Computed values

According to DFT-r2SCAN, an O atom (bonded to 2 In, 1 Ga and 1 Zn; 2.76 Å from the defect) at an O vacancy holding one H (charge +1; as H on metal; the missing O was bonded to 2 Ga and 1 Zn; nearest metals Ga at 1.8 Å, Zn at 2.0 Å, Ga at 2.8 Å, In at 2.9 Å and In at 3.4 Å) in amorphous form of InGaZnO4 (remark: not checked against measurements; a learned potential made the glass; includes a lasting rearrangement of the glass; without the cell's charged background, about 0.2 eV higher per unit of positive charge; with the core hole its sign may differ) has an O 1s BE shift (initial state only) vs. mean O BE of the defect-free film of 0.59 eV and an O 1s BE shift (initial state only, same atom, defective minus pristine) of 0.06 eV.
According to r2SCAN+rVV10, a gain peak (mostly the antisymmetric B-H stretch of BH2 bonded to Ge) in the infrared difference spectrum (after less before, reacting groups only, field normal to the surface, 20 cm-1 line width) of the step BH3(g) → BH2* + H* (at neighbouring atoms of two dimers in one row (bare Si and bare Ge)) on silicon (001) (clean, 2x1 reconstruction) (A_cell = 2.4 nm²) (remark: not checked against measurements; this method's intensities are noisy on Si and Ge, and weak ones by twofold or more; the product may have lower forms) has an IR intensity gain per cell, expressed as a single line of equal peak height of 3.5 km/mol.
At the r2SCAN+rVV10 level, GaCl3 adsorbed on a-SiO2 with a surface OH coverage of 4.1 per nm² (slab cell with a surface area of 1.45 nm²) (remark: one patch of a glass that a learned potential made; the slab has a lower form) shows a change in the cell's dipole moment on adsorption (positive if its positive end points outward) of -0.56 e Å, a zero-point energy correction to the adsorption energy of 0.02 eV and an entropy change upon adsorption within the harmonic approximation, T = 250 °C, p = 1 bar of -171 J/(mol K).
According to rev-vdW-DF2//r2SCAN+rVV10, MoO2Cl2 adsorbed on a full inhibitor layer of chlorotrimethylsilane (bound by SiMe3Cl → SiC3H9* + Cl*; 2.0 per nm²) on bare Mo(110) (1.54 nm² cell) (remark: not checked against measurements; the inhibitors move aside, over an unknown barrier) has an E_ads of the molecule (negative = bound) of -3.67 eV.
According to rev-vdW-DF2, the elementary step CH2C(O)CHCCHC* + O* → CHC(O)CHCCHC* + OH* on Ru(0001) (remark: not checked against measurements) has a reaction energy at infinite separation of the adsorbed species of 0.97 eV.
According to r2SCAN on HSE06 geometries, a La–vacancy defect pair (La_{Hf}–V_{O}) in monoclinic HfO2 [P21/c] (charge -2, spin 1/2, on the O site with 3 Hf at a mean 2.08 Å, about C1 symmetry, nucleus: O with 4 Hf at 2.14 to 2.23 Å, 2.2 Å from the atom with the most spin) has a ¹⁷O CQ of 0.27 MHz and a ∫(ρ↑ − ρ↓) dV over the atom's Voronoi cell of 0.055 electrons.
According to transition-state theory on r2SCAN+rVV10, the reaction EtOH → OEt* + H* (by O-H scission; EtOH = ethanol) on Pt(111) (clean surface) (surface cell area 1.07 nm², p = 10 Pa) (remark: this method missed its lab check on sticking probabilities; its electronic state is in doubt; with estimated vibrations) has a log10 of the frequency factor for reaction of the adsorbed molecule in s⁻¹ at 250 °C of 12.2 and a decadic logarithm of the rate coefficient in s⁻¹ for reaction out of the adsorbed state at 250 °C of 5.7.
According to DFT-r2SCAN, tetragonal (P42/nmc) HfO2 with Ti on 18.8% of the cation sites (stress-free, one quasi-random Hf26Ti6O64 cell) (remark: the same calculation in r2SCAN+rVV10 missed its lab check; the tetragonal cell is distorted, and is tetragonal only on average; the cell is held, and may deform if free) has an average clamped static dielectric constant of 30.8, a smallest principal value of εr^S (static) of 18.6, an intermediate principal low-frequency dielectric constant at constant strain, ionic plus electronic of 35.9 and a largest eigenvalue of the static dielectric tensor at fixed strain of 38.1.